First-principles data

According to DFT-r2SCAN, GeIr$_{2}$O$_{6}$ (Pnnm, #58) has a maximum atomic magnetic moment μ$_{max}$ of 0.31 μ_B, a μ$_{0M}$ of 0.00 T, an unsigned degree of spin polarisation at E$_{F}$ of 0.00 % and a FM stabilisation energy against the most favourable competing order of -7 meV per magnetic atom.